[DFT (r2SCAN)] tetragonal HfAu4 [I4/m]: lowest Γ-point phonon frequency excluding acoustic modes (imaginary reported as negative) = 71.36 1/cm
[DFT-PBEsol] Nb2AsP [Pc]: lowest Γ-point phonon frequency excluding acoustic modes (imaginary reported as negative) = 139.0 1/cm
[DFT (r2SCAN)] tetragonal Ta2PdAu3 [P4mm]: lowest Γ-point phonon frequency excluding acoustic modes (imaginary reported as negative) = 66.13 1/cm
[MEAM (force field)] Cu3Au-type PtCu3, under biaxial strain of +2.4% in the (001) plane, other dimensions fixed: lowest Γ-point phonon frequency excluding acoustic modes (imaginary reported as negative) = 93.89 1/cm
[hybrid DFT (HSE06)] Sr2OPo [P4/nmm]: lowest Γ-point phonon frequency excluding acoustic modes (imaginary reported as negative) = 39.98 1/cm
[hybrid DFT (HSE06)] Cs2MnCl4Br2 [I4/mmm]: lowest Γ-point phonon frequency excluding acoustic modes (imaginary reported as negative) = 36.34 1/cm
[DFT (r2SCAN)] tetragonal Ag2AuIn [P4/mmm], at the lattice parameters of Pd2AuIn: lowest Γ-point phonon frequency excluding acoustic modes (imaginary reported as negative) = 82.19 1/cm
[DFT-PBEsol] C15 TiCo2, sheared by +1.8% between the [001] and [110] axes: lowest Γ-point phonon frequency excluding acoustic modes (imaginary reported as negative) = -36.03 1/cm
[hybrid DFT (HSE06)] tetragonal MnNi2Al3 [P4/mmm] (remark: doubtful): lowest Γ-point phonon frequency excluding acoustic modes (imaginary reported as negative) = 136.0 1/cm
[SevenNet-l3i5 (machine-learned potential)] monoclinic Ba2CaPbTe4 [P2/m]: lowest Γ-point phonon frequency excluding acoustic modes (imaginary reported as negative) = 33.50 1/cm
[HSE06+D3(BJ)] monoclinic zirconium triselenide [P21/m], +2% strain along the [010] axis, no transverse cell relaxation: lowest Γ-point phonon frequency excluding acoustic modes (imaginary reported as negative) = 47.42 1/cm
[HSE06+D3(BJ)] monoclinic ordered AlTe0.25Se0.5S0.25 [Pm]: lowest Γ-point phonon frequency excluding acoustic modes (imaginary reported as negative) = 61.09 1/cm
[DFT-PBEsol] orthorhombic MoIr5 [Cmmm], at 4 GPa: lowest Γ-point phonon frequency excluding acoustic modes (imaginary reported as negative) = 110.9 1/cm
[PET-MAD-S 1.6 (machine-learned potential)] WTaNbMo3 [Cmm2]: lowest Γ-point phonon frequency excluding acoustic modes (imaginary reported as negative) = 57.82 1/cm
[hybrid DFT (HSE06)] orthorhombic CaMgRh2N2 [Fmmm]: lowest Γ-point phonon frequency excluding acoustic modes (imaginary reported as negative) = 49.72 1/cm
[DFT (r2SCAN)] tetragonal NiTa7 [P4/mmm], at the lattice parameters of TiTa7: lowest Γ-point phonon frequency excluding acoustic modes (imaginary reported as negative) = 89.64 1/cm
[DFT (LDA)] tetragonal ordered Cd0.75Zn0.25Te [I-42m]: lowest Γ-point phonon frequency excluding acoustic modes (imaginary reported as negative) = 37.61 1/cm
[DFT (r2SCAN)] CaLa2Ir [R3m]: lowest Γ-point phonon frequency excluding acoustic modes (imaginary reported as negative) = 49.98 1/cm
[HISS] tetragonal YC2 [I4/mmm], +2% biaxial strain in the (001) plane: lowest Γ-point phonon frequency excluding acoustic modes (imaginary reported as negative) = 303.6 1/cm
[PET-OMat-S (machine-learned potential)] hexagonal Nb2ZnC [P63/mmc], under biaxial strain of +2% in the (10-10) plane, other dimensions fixed: lowest Γ-point phonon frequency excluding acoustic modes (imaginary reported as negative) = 52.94 1/cm
[DFT (r2SCAN)] tetragonal ordered Cs0.5Rb0.5CaSb [P4mm], at the lattice parameters of CsRbCa2Bi2: lowest Γ-point phonon frequency excluding acoustic modes (imaginary reported as negative) = 41.38 1/cm, average ε∞ = 5.455, mean long-wavelength refractive index = 2.336, ne − no = -0.159
[DFT (r2SCAN)] tetragonal CaGeN [P4/nmm]: lowest Γ-point phonon frequency excluding acoustic modes (imaginary reported as negative) = 129.1 1/cm
[DFT (r2SCAN)] monoclinic ScMo5 [C2/m], at 12 GPa: lowest Γ-point phonon frequency excluding acoustic modes (imaginary reported as negative) = 158.5 1/cm
[DFT (r2SCAN)] rhombohedral silver tantalate [R-3]: lowest Γ-point phonon frequency excluding acoustic modes (imaginary reported as negative) = 74.31 1/cm, κl,avg (300 K) = 2.065 W/m-K, κL perpendicular to c at 300 K = 2.567 W/m-K, c-axis component of the lattice thermal conductivity tensor at 300 K = 1.061 W/m-K, mean phonon thermal conductivity κph at 300 K, excluding phonon-isotope scattering = 2.067 W/m-K